First-principles data

PW91 predicts that PtFe [Pm-3m] (at 7.5 GPa) has a computed band gap Eg of 0.00 eV. Experiment gives PtFe (P4/mmm) at ambient pressure a band gap of 0 eV (metallic, no gap).